Simulation summary

r2SCAN+rVV10 gives a 6-layer stack of WS2 in AbA BcB AbA CaC AbA BcB stacking (sites lettered from the bottom, anions in capitals) (remark: not checked against measurements) a fraction of the CBM state localized on layer 5 from the bottom of 20 % and a fraction of the CBM state localized on layer 6 from the bottom of 5 %.

rev-vdW-DF2 with spin-orbit coupling predicts that a 6-layer stack of BN in Ab Ca Bc Ca Ab Bc stacking (site order: bottom to top, uppercase = anion) (remark: not checked against measurements) has a fraction of the CBM state localized on layer 5 from the bottom of 38 % and a fraction of the CBM state localized on layer 6 from the bottom of 32 %.